First-principles data

ZnNi3Fe2O8 (space group Imm2) / r2SCAN / largest atom-resolved magnetic moment 3.78 μB / saturation magnetization 0.82 T / spin polarization ratio at the Fermi energy (absolute value) 100 % / energy of the lowest non-ferromagnetic order relative to the ferromagnetic state -130 meV per magnetic atom